DFT results

1. NbMoS2Se2 (P3m1), neutral S vacancy (V_S) (next to 3 Mo), 24-atom host supercell, chemical potentials taken from the elemental phases: DFT (LDA) (remark: doubtful: it includes the strain energy of another functional's geometry) ΔE_f 4.12 eV